LAK on r²SCAN geometries predicts that a Ga atom (bonded to 4 O at 1.84 to 1.94 Å) in amorphous InGaZnO4 (cooled at 3 K/ps) (defect-free, quenched sample 4) (remark: such values missed their lab check; a learned potential made the glass) has a nuclear quadrupole coupling constant C_Q of ⁷¹Ga of 17.2 MHz.
DFT-HSE06 predicts that the Y_Hf defect in HfO₂ [Pca2₁] (M_tot = 1 μ_B at q = 0, M_tot = 0 μ_B at q = -1) (remark: the same atoms are lower as another defect; such barriers missed their lab check, and real ones can be far lower) has a classical barrier for electron capture at charge state 0 (configuration-coordinate diagram) of 2.14 eV.
r²SCAN+rVV10 gives one H2 molecule in amorphous SiO2 of ordinary density, built by bond switching (at one cell's lowest site, centred 2.81 Å from the nearest atom of the undisturbed glass, closest contact H to O 2.57 Å, at rest) (remark: the glass is a bond-switching model) a harmonic wavenumber ν̃ of the highest-frequency guest mode in a rigid glass matrix of 4350 cm⁻¹, a 2nd highest guest harmonic frequency in the frozen-host approximation of 380 cm⁻¹, a 3rd highest harmonic vibrational wavenumber of the guest in the rigid glass of 330 cm⁻¹, a rigid-host harmonic frequency ω of guest mode 4 (in descending order of frequency) of 270 cm⁻¹, a rigid-host harmonic frequency ω of guest mode 5 (in descending order of frequency) of 220 cm⁻¹ and a rigid-host harmonic frequency ω of guest mode 6 (in descending order of frequency) of 150 cm⁻¹.
optB88-vdW on rev-vdW-DF2 geometries predicts that an ordered monolayer of the phosphonic acid C8H19O3P (R-PO(OH)2 → RPO3H* + ½ H2, R = octyl) on clean ruthenium (0001) surface (remark: not checked against measurements; a small difference, which magnifies errors) has a ΔE_rxn per additional molecule for a coverage change from 3.17 to 3.97 nm⁻² (exothermic if negative) of -3.3 eV and a ΔE_rxn per additional molecule for a coverage change from 3.97 to 4.54 nm⁻² (exothermic if negative) of -3.4 eV.
r²SCAN+rVV10 predicts that F/Si(100), coverage 5.1 F nm⁻², adsorbed on the clean p(2×2) buckled-dimer reconstruction (1.18 nm² supercell) has a nbb,broken per simulation cell of 0.0.
DD-r²SCAN predicts that the (Sn_Ga + V_Ga) complex in GaN (M_tot = 3 μ_B at q = +1, M_tot = 2 μ_B at q = 0) (remark: the spin is unsure; such values missed their lab check) has a Franck–Condon energy EFC in final charge state +1, from the ground-state geometry of initial charge state 0 of 0.64 eV, an electron–phonon coupling strength (Huang–Rhys factor) in charge state +1, from the geometry of charge state 0 of 17, an effective vibrational energy ħΩ of the charge +1 state along the +1/0 configuration coordinate of 33 meV, a Franck–Condon energy EFC in final charge state 0, from the ground-state geometry of initial charge state +1 of 0.64 eV, an electron–phonon coupling strength (Huang–Rhys factor) in charge state 0, from the geometry of charge state +1 of 16 and an effective vibrational energy ħΩ of the charge 0 state along the +1/0 configuration coordinate of 34 meV.
B2GP-PLYP-D3(BJ)//ωB97X-D3(BJ) gives the gas-phase dissociative electron attachment e⁻ + SiMe(OEt) → Si(OEt) + CH3⁻ (remark: not checked against measurements) a 0 K thermochemical limit for the reaction of 3.10 eV.
ωB97X-D3(BJ) predicts that gaseous MoO(OEt) (name: ethoxooxomolybdenum) has a charge on the Mo atom from Hirshfeld population analysis (HPA) of 0.58 e, a q_Hirshfeld(terminal O on central Mo) of -0.40 e, a net charge on the OC2H5 ligand from Hirshfeld population analysis of -0.18 e, a net Hirshfeld spin population at the Mo site of 2.90, a Hirshfeld spin population on the terminal O atom bonded to the central Mo of 0.03 and a Hirshfeld spin population on the ethoxy ligand of 0.07.